We ran MACE-MPA-0 (machine-learned potential) on PtPbBaO3 (C2/m, No. 12) and found that its B0 is 69 GPa.
When ScAuOSe (Cmme) is calculated with PBEsol, the B0 is 102 GPa.
We ran PET-OMAD-S (machine-learned potential) on Cu2GeTe3 (Imm2) and found that its B0 is 55 GPa.
We ran PET-OMAD-S (machine-learned potential) on CdHg4S5 (I-4) and found that its B0 is 59 GPa.
When Cu3Rh (P-6m2, No. 187) is calculated with PBEsol, the B0 is 194 GPa.
When AuPd3In2 (Amm2) is calculated with PBEsol, the B0 is 152 GPa.
When PbSi3CGe3 (Pmm2, No. 25) is calculated with GFN1-xTB (tight binding), the B0 is 82 GPa.
When NiNbGe (F-43m, No. 216) is calculated with MACE-MPA-0 (machine-learned potential), the B0 is 168 GPa.
When Sn3CdSe4 (P4/mmm, No. 123) is calculated with HSE03, the B0 is 53 GPa.
When SnInIBr2 (C2/m, No. 12) is calculated with PET-MAD-S 1.6 (machine-learned potential), the B0 is 10 GPa.
When AgPtTi4 (P4/mmm, No. 123) is calculated with EAM (force field) (remark: doubtful: it relaxed to a cell whose proportions differ from the given one's by over 8%), the B0 is 108 GPa.
When Hf2Lu2O7 (C2/m, No. 12) is calculated with PBEsol, the B0 is 116 GPa.
We ran HSE06+D3(BJ) on ordered Al2Hf0.5Zr0.5N2 (P2/m, No. 10) and found that its B0 is 202 GPa.
When ordered HgSe0.25Te0.75 (I-42m, No. 121) is calculated with PBEsol, the B0 is 44 GPa.
When In4NPAs2 (P-4m2, No. 115) is calculated with PET-OMAD-S (machine-learned potential), the B0 is 70 GPa.
When MnTiBaSb2O (Pmmm, No. 47) is calculated with PBEsol, the B0 is 68 GPa.
When CuInSiS4 (I-4) is calculated with PBEsol, the B0 is 45 GPa.
We ran MACE-MPA-0 (machine-learned potential) on ordered Mg0.75Hg0.25S (P-43m, No. 215) and found that its B0 is 54 GPa.
When CdSnSe2 (P4/mmm) is calculated with PET-OMAD-S (machine-learned potential), the B0 is 61 GPa.
We ran AM05 on ordered AlP0.25As0.75 (Pmm2, No. 25) and found that its B0 is 74 GPa.
When Li2HF (C2/m) is calculated with LDA, the B0 is 60 GPa.
We ran rVV10 on ordered ZnBr0.5Cl1.5 (Fmm2, No. 42) and found that its B0 is 21 GPa.
We ran SevenNet-l3i5 (machine-learned potential) on Sr2Co2GaGe (P4mm) and found that its B0 is 47 GPa.
We ran SevenNet-l3i5 (machine-learned potential) on GaCaSr2N3 (P4/mmm, No. 123) and found that its B0 is 61 GPa.
We ran MACE-MPA-0+D3(BJ) (machine-learned potential) on ordered LiZnAs0.75P0.25 (Cm, No. 8) and found that its B0 is 71 GPa.
We ran PET-MAD-S 1.6 (machine-learned potential) on ordered Rb0.5Na0.5ZnP (P4mm, No. 99) and found that its B0 is 31 GPa.
When ScLuNa2SeS3 (Pm, No. 6) is calculated with MACE-MPA-0 (machine-learned potential), the B0 is 44 GPa.
We ran MACE-MPA-0 (machine-learned potential) on Mg4ZnCdS6 (C2/m) and found that its B0 is 70 GPa.
We ran PBEsol on Ga3Al2P4As (R3m) and found that its B0 is 82 GPa.
When AgCu (Pm-3m) is calculated with optB88-vdW, the B0 is 116 GPa.
When AuGeAs (R3m, No. 160) is calculated with PET-MAD-S 1.6+D3(BJ) (machine-learned potential), the B0 is 63 GPa.
When Ag5Pt (Cmmm, No. 65) is calculated with SevenNet-l3i5 (machine-learned potential), the B0 is 115 GPa.